ZnInGaO4 [R3m], Ba on In's site, ordered model, charge -1 / r2SCAN / Ba–O distance to the 3 nearest O neighbors 2.51 angstrom / Ba–O stretching force constant for the 3 nearest O neighbors 4.3 eV/Å² / distance from Ba to each of its 4th through 6th closest O neighbors 2.60 angstrom / k$_{stretch}$(Ba–O) for the 4th–6th nearest O 2.8 eV/Å²